DFT results

| Formula | Symmetry | Functional | Result |
|---|---|---|---|
| trigonal LaGeBO5 | P31, no. 144 | r²SCAN | S11 + S12 at 0 K 4.40 1/TPa; 0 K compliance matrix element S13 -1.67 1/TPa; 0 K compliance matrix element S33 5.07 1/TPa |
| Sr3Al2N4 | Pnna | r²SCAN | 0 K compliance matrix element S11 6.90 1/TPa; 0 K compliance matrix element S22 5.21 1/TPa; 0 K compliance matrix element S33 7.67 1/TPa; 0 K compliance matrix element S12 -1.41 1/TPa; 0 K compliance matrix element S13 -2.77 1/TPa; 0 K compliance matrix element S23 -0.19 1/TPa |
| delta-Ni2Al3 | - | r²SCAN | S11 + S12 at 0 K 3.20 1/TPa; 0 K compliance matrix element S13 -0.75 1/TPa; 0 K compliance matrix element S33 3.65 1/TPa |
| CuAu-ordered GaAlAs2 | P-4m2 | r²SCAN | S11 + S12 at 0 K 8.25 1/TPa; 0 K compliance matrix element S13 -3.70 1/TPa; 0 K compliance matrix element S33 12.0 1/TPa |
| tetragonal AgCu2SbS4 | I-42m, no. 121 | r²SCAN | S11 + S12 at 0 K 15.4 1/TPa; 0 K compliance matrix element S13 -10.6 1/TPa; 0 K compliance matrix element S33 26.4 1/TPa |
| Bi3SbTe6 | R-3m | r2SCAN+rVV10 | S11 + S12 at 0 K 14.5 1/TPa; 0 K compliance matrix element S13 -8.26 1/TPa; 0 K compliance matrix element S33 40.8 1/TPa |
| hexagonal Bi2Ge3O9 | P63/m, no. 176 | r²SCAN | S11 + S12 at 0 K 9.93 1/TPa; 0 K compliance matrix element S13 -3.83 1/TPa; 0 K compliance matrix element S33 16.3 1/TPa |
| orthorhombic BiCuO3 | Pnma, no. 62 | r²SCAN | 0 K compliance matrix element S11 22.1 1/TPa; 0 K compliance matrix element S22 12.5 1/TPa; 0 K compliance matrix element S33 29.3 1/TPa; 0 K compliance matrix element S12 -3.52 1/TPa; 0 K compliance matrix element S13 -11.3 1/TPa; 0 K compliance matrix element S23 -5.12 1/TPa |
| hexagonal YPtP | P-6m2, no. 187 | r²SCAN | S11 + S12 at 0 K 3.13 1/TPa; 0 K compliance matrix element S13 -1.57 1/TPa; 0 K compliance matrix element S33 7.82 1/TPa |
| tetragonal Ba4In2Te2S5 | P4/mbm, no. 127 | r2SCAN+rVV10 | S11 + S12 at 0 K 13.5 1/TPa; 0 K compliance matrix element S13 -3.90 1/TPa; 0 K compliance matrix element S33 14.9 1/TPa |
| hexagonal Fe3GaGe2 | P6/mmm, no. 191 | r²SCAN | S11 + S12 at 0 K 3.22 1/TPa; 0 K compliance matrix element S13 -0.61 1/TPa; 0 K compliance matrix element S33 4.13 1/TPa |
| trigonal MnFeGe | P-3m1, no. 164 | r²SCAN | S11 + S12 at 0 K 3.44 1/TPa; 0 K compliance matrix element S13 -1.35 1/TPa; 0 K compliance matrix element S33 10.2 1/TPa |